Calculated properties

| formula | space group | method | a-axis length [Å] | c-axis length [Å] | ρ [g/cm3] | mean nearest-neighbour distance [Å] | smallest interatomic separation [Å] |
|---|---|---|---|---|---|---|---|
| Sc3Al2N5 (scandium aluminum nitride) | I4/mmm, tetragonal | GGA-PBEsol | 3.072 | 21.57 | 4.224 | 2.111 | 2.088 |